DFT results

formula & space group & case & theory & remark & result \\
\hline
RhSn & P213 & -1% uniaxial strain along [110] & LDA & doubtful & density of states within about 0.2 eV of the Fermi energy 0.232 states/eV per atom \\
Fe$_{2}$Co$_{5}$Ni & P4/mmm, no. 123 & - & MS2 & - & atomic volume 11.0 A^3/atom \\
Cs2SiF6 & Fm-3m & +2% uniaxial strain along [111] & GW (G0W0@PBEsol) & - & computed min. direct gap 11.06 eV \\
NiCuAl$_{3}$ & I4mm, no. 107 & - & PBE & - & atomic volume 13.6 A^3/atom \\